{"compound": "Ca3Sn2O7", "space_group": "Cmc21", "system": "(100) surface, ending in O over Ca, from the bulk band edges", "method": "r2SCAN", "valence band maximum below the vacuum level [eV]": 5.15}
{"compound": "quadruple perovskite Al4Mn3YO12", "system": "(2 1 1) surface, O termination above YAl (out of YMnAl2), O, O and O, from the bulk band edges", "method": "r²SCAN+U", "valence band maximum below the vacuum level [eV]": 6.46}
{"compound": "Tutton salt Rb2Mn(SO4)2·6H2O", "system": "(0 1 0) surface, O termination above H, from the bulk band edges", "method": "r²SCAN+U", "valence band maximum below the vacuum level [eV]": 5.53}
{"compound": "Bi2CoO3(SO4)", "space_group": "Pbcm", "system": "(010) surface, ending in BiO over 2 O, from the bulk band edges", "method": "HSE06", "valence band maximum below the vacuum level [eV]": 5.80}